Formula, System, Method, Remark, Result
transformation of H3PO4 plus SiF(OH)2(CH2SiH3) into SiH3(CH3) plus SiF(OH)2(OP(O)(OH)2) under aqueous conditions, "1 molar in pure water, molecules treated as undissociated, explicit solvent omitted", r2SCAN-D4/SMD//B3LYP-D4, checked against only a few measurements, Gibbs free energy of reaction at 25 °C -81.2 kJ/mol
the aqueous reaction HF + Ga(OH)2(NHGaF(OH)(H2O))(H2O) → Ga(OH)2(NH2)(H2O) + GaF2(OH)(H2O), "undissociated molecules at 1 mol/L in pure water, no explicit solvent", LC-ωPBE-D3(BJ)/SMD//B3LYP-D4, checked against only a few measurements; the continuum hydrates HF too weakly, Gibbs free energy of reaction at 25 °C -36.3 kJ/mol
H2O2 + Si(OH)3(SiH2F) → H2O + Si(OH)3(OSiH2F) (in water), "1 molar in pure water, molecules treated as undissociated, explicit solvent omitted", PBE0-D3(BJ)/SMD//B3LYP-D4, checked against only a few measurements, Gibbs free energy of reaction at 25 °C -556.6 kJ/mol
the aqueous reaction H2O + [SiF3(OAl(OH)3)]⁻ → SiF3(OH) + [Al(OH)4]⁻, "undissociated molecules at 1 mol/L in pure water, no explicit solvent", r2SCAN-D4/SMD//B3LYP-D4, checked against only a few measurements, Gibbs free energy of reaction at 25 °C 41.4 kJ/mol
CH3C(O)OOH + SiF2(OH)(GeH3) → CH3COOH + SiF2(OH)(OGeH3) (in water), "1 molar in pure water, molecules treated as undissociated, explicit solvent omitted", DLPNO-CCSD(T)/CBS//B3LYP-D4 plus ωB97M-V/SMD solvation, checked against only a few measurements, Gibbs free energy of reaction at 25 °C -482.0 kJ/mol
Br2 + SiH(OSiH3)3 → HBr + SiBr(OSiH3)3 (in water), "1 molar in pure water, molecules treated as undissociated, explicit solvent omitted", ωB97M-V/C-PCM//B3LYP-D4, checked against only a few measurements, Gibbs free energy of reaction at 25 °C -198.0 kJ/mol
reaction of Si(OH)3(N(SiH3)2) with CH3COOH in water to give Si(OH)3(OC(O)(CH3)) and SiH3(NHSiH3), "1 molar in pure water, molecules treated as undissociated, explicit solvent omitted", PBE0-D3(BJ)/SMD//B3LYP-D4, checked against only a few measurements, Gibbs free energy of reaction at 25 °C -12.4 kJ/mol
S(O)2(OH)(OOH) + SiH3(GeH3) → H2SO4 + SiH2(OH)(GeH3) (in water), "1 molar in pure water, molecules treated as undissociated, explicit solvent omitted", PBE0-D3(BJ)/SMD//B3LYP-D4, checked against only a few measurements, Gibbs free energy of reaction at 25 °C -422.9 kJ/mol
CH3COOH + SiF(NHSiH3)3 → SiF(NHSiH3)2(OC(O)(CH3)) + SiH3(NH2) in water, "1 molar in pure water, molecules treated as undissociated, explicit solvent omitted", DLPNO-CCSD(T)/CBS//B3LYP-D4 plus ωB97M-V/SMD solvation, checked against only a few measurements, Gibbs free energy of reaction at 25 °C -12.9 kJ/mol
Si(OH)(CH3)(OSiH3)2 + S(O)2(OH)(OOH) → Si(OH)(OCH3)(OSiH3)2 + H2SO4 (in water), "1 molar in pure water, molecules treated as undissociated, explicit solvent omitted", ωB97M-V/C-PCM//B3LYP-D4, checked against only a few measurements, Gibbs free energy of reaction at 25 °C -345.1 kJ/mol
the aqueous reaction HOCl + SiH2(OH)(AsH2) → HCl + SiH2(OH)(OAsH2), "undissociated molecules at 1 mol/L in pure water, no explicit solvent", PBE0-D3(BJ)/SMD//B3LYP-D4, checked against only a few measurements, Gibbs free energy of reaction at 25 °C -283.2 kJ/mol
SiF2(NH2)(N(SiH3)2) + H2O2 → SiF2(NH2)(OOH) + SiH3(NHSiH3) (in water), "1 molar in pure water, molecules treated as undissociated, explicit solvent omitted", DLPNO-CCSD(T)/CBS//B3LYP-D4 plus ωB97M-V/SMD solvation, checked against only a few measurements, Gibbs free energy of reaction at 25 °C -11.9 kJ/mol
reaction H3PO4 + Y(OH)2(OHf(OH)3)(H2O) → P(O)(OH)2(OHf(OH)3) + Y(OH)3(H2O) in aqueous solution, "1 molar in pure water, molecules treated as undissociated, explicit solvent omitted", PBE0-D3(BJ)/SMD//B3LYP-D4, checked against only a few measurements, Gibbs free energy of reaction at 25 °C -12.0 kJ/mol
the aqueous reaction HBr + AlCl2(NH2)(H2O) → NH3 + AlBrCl2(H2O), "undissociated molecules at 1 mol/L in pure water, no explicit solvent", LC-ωPBE-D3(BJ)/SMD//B3LYP-D4, checked against only a few measurements, Gibbs free energy of reaction at 25 °C 10.4 kJ/mol
H2O + Cd(OH)(SeH)(H2O)2 → Cd(OH)2(H2O)2 + SeH2 (in water), "1 molar in pure water, molecules treated as undissociated, explicit solvent omitted", ωB97M-V/SMD//B3LYP-D4, checked against only a few measurements, Gibbs free energy of reaction at 25 °C 86.1 kJ/mol; electronic reaction energy ΔE 111.5 kJ/mol
CH3C(O)OOH + SiF3(CH2SiH3) → CH3COOH + SiF3(OCH2SiH3) (in water), "1 molar in pure water, molecules treated as undissociated, explicit solvent omitted", ωB97M-V/C-PCM//B3LYP-D4, checked against only a few measurements, Gibbs free energy of reaction at 25 °C -294.5 kJ/mol
the aqueous reaction HF + GeH(OH)(SiH3)2 → H2O + GeHF(SiH3)2, "undissociated molecules at 1 mol/L in pure water, no explicit solvent", LC-ωPBE-D3(BJ)/SMD//B3LYP-D4, checked against only a few measurements; the continuum hydrates HF too weakly, Gibbs free energy of reaction at 25 °C -31.2 kJ/mol
the aqueous reaction Si(CH3)2(CH2Cl)(OSiH3) + H3PO4 → Si(CH3)2(CH2Cl)(OP(O)(OH)2) + SiH3(OH), "undissociated molecules at 1 mol/L in pure water, no explicit solvent", ωB97M-V/C-PCM//B3LYP-D4, checked against only a few measurements, Gibbs free energy of reaction at 25 °C 6.6 kJ/mol
the aqueous reaction CH3C(O)OOH + Si(OH)3(SiH2SiH3) → CH3COOH + Si(OH)3(OSiH2SiH3), "undissociated molecules at 1 mol/L in pure water, no explicit solvent", r2SCAN-D4/SMD//B3LYP-D4, checked against only a few measurements, Gibbs free energy of reaction at 25 °C -517.2 kJ/mol
SiF(NH2)2(N(SiH3)2) + H2O2 → SiF(NH2)2(OOH) + SiH3(NHSiH3) (in water), "1 molar in pure water, molecules treated as undissociated, explicit solvent omitted", DLPNO-CCSD(T)/CBS//B3LYP-D4 plus ωB97M-V/SMD solvation, checked against only a few measurements, Gibbs free energy of reaction at 25 °C -19.6 kJ/mol
Si(OH)3(OB(OH)2) + H2O2 → B(OH)3 + Si(OH)3(OOH) (in water), "1 molar in pure water, molecules treated as undissociated, explicit solvent omitted", PBE0-D3(BJ)/SMD//B3LYP-D4, checked against only a few measurements, Gibbs free energy of reaction at 25 °C 13.6 kJ/mol
"H2O2 + Sc(OH)2(NHScCl2(H2O))(H2O) = ScCl2(OOH)(H2O) + Sc(OH)2(NH2)(H2O) (aqueous, left to right)", "1 molar in pure water, molecules treated as undissociated, explicit solvent omitted", DLPNO-CCSD(T)/CBS//B3LYP-D4 plus ωB97M-V/SMD solvation, checked against only a few measurements, Gibbs free energy of reaction at 25 °C -61.8 kJ/mol
H2O2 + Si(OH)2(OSiH3)2 → H2O + Si(OH)(OOH)(OSiH3)2 (in water), "1 molar in pure water, molecules treated as undissociated, explicit solvent omitted", LC-ωPBE-D3(BJ)/SMD//B3LYP-D4, checked against only a few measurements, Gibbs free energy of reaction at 25 °C 27.7 kJ/mol
the aqueous reaction H2O + HfF3(NH2) → NH3 + HfF3(OH), "undissociated molecules at 1 mol/L in pure water, no explicit solvent", ωB97M-V/C-PCM//B3LYP-D4, checked against only a few measurements, Gibbs free energy of reaction at 25 °C -69.7 kJ/mol
the aqueous reaction H3PO4 + Sn(OH)3(OSnF2(OH)) → SnF2(OH)(OP(O)(OH)2) + Sn(OH)4, "undissociated molecules at 1 mol/L in pure water, no explicit solvent", PBE0-D3(BJ)/SMD//B3LYP-D4, checked against only a few measurements, Gibbs free energy of reaction at 25 °C -6.6 kJ/mol
reaction HCl + Si(OH)3(OSc(OH)2(H2O)) → Si(OH)4 + ScCl(OH)2(H2O) in aqueous solution, "1 molar in pure water, molecules treated as undissociated, explicit solvent omitted", ωB97M-V/C-PCM//B3LYP-D4, checked against only a few measurements, Gibbs free energy of reaction at 25 °C -46.6 kJ/mol
the aqueous reaction SiH2F(SiH3) + HOCl → HCl + SiH2F(OSiH3), "undissociated molecules at 1 mol/L in pure water, no explicit solvent", LC-ωPBE-D3(BJ)/SMD//B3LYP-D4, checked against only a few measurements, Gibbs free energy of reaction at 25 °C -443.0 kJ/mol
aqueous reaction H2O + Ge(OH)(OGeOH) → Ge(OH)2 + Ge(OH)2, "1 molar in pure water, molecules treated as undissociated, explicit solvent omitted", r2SCAN-D4/SMD//B3LYP-D4, checked against only a few measurements, Gibbs free energy of reaction at 25 °C -9.1 kJ/mol
the aqueous reaction HCl + Mo(O)2(OH)(NHMo(O)2(OH)) → Mo(O)2(OH)(NH2) + Mo(O)2Cl(OH), "undissociated molecules at 1 mol/L in pure water, no explicit solvent", ωB97M-V/SMD//B3LYP-D4, checked against only a few measurements, Gibbs free energy of reaction at 25 °C -78.5 kJ/mol; electronic reaction energy ΔE -84.4 kJ/mol
HCl + Ge(OH)(GeH3)2(OGeH3) → GeH3(OH) + GeCl(OH)(GeH3)2 (in water), "1 molar in pure water, molecules treated as undissociated, explicit solvent omitted", LC-ωPBE-D3(BJ)/SMD//B3LYP-D4, checked against only a few measurements, Gibbs free energy of reaction at 25 °C -48.7 kJ/mol
the aqueous reaction H2O + AlCl2(PH2)(H2O) → PH3 + AlCl2(OH)(H2O), "undissociated molecules at 1 mol/L in pure water, no explicit solvent", r2SCAN-D4/SMD//B3LYP-D4, checked against only a few measurements, Gibbs free energy of reaction at 25 °C -89.5 kJ/mol
the aqueous reaction H15FSi10 (SMILES F[SiH]1[SiH]2[SiH2][SiH]3[SiH2][SiH]([SiH2]2)[SiH2][SiH]1[SiH2]3) + S(O)2(OH)(OOH) → H15FOSi10 (SMILES F[SiH]1O[SiH]2[SiH2][SiH]3[SiH2][SiH]([SiH2]2)[SiH2][SiH]1[SiH2]3) + H2SO4, "undissociated molecules at 1 mol/L in pure water, no explicit solvent", ωB97M-V/SMD//B3LYP-D4, checked against only a few measurements, Gibbs free energy of reaction at 25 °C -522.4 kJ/mol; electronic reaction energy ΔE -526.7 kJ/mol